Simulation summary

SevenNet-l3i5+D3(BJ) (machine-learned potential) run on In2AlP2As [Cm] finished: isotropic shear modulus μ (Hill approximation) = 31.66 GPa, Hill-averaged Young's modulus = 81.20 GPa, frequency of the highest optical mode at Γ in the computed cell = 406.5 1/cm, Voigt-Reuss-Hill Poisson ratio ν_VRH = 0.282, empirical Vickers hardness estimate = 4.781 GPa, speed of sound (longitudinal, polycrystalline) = 4.852 km/s